DFT results

Task: estimate the optB88-vdW result for monoclinic SnGe7SSe7 (Pm) (+0.75% strain applied along the [001] axis).
Answer: hole effective mass mh* harmonically averaged over directions 0.397 m_0